* Y5Sb3 (P63/mcm), Lu substituting for Y (15-fold site), 1 in 20: SOGGA11 average DOS within approximately ±0.4 eV of the Fermi level 0.818 states/eV per atom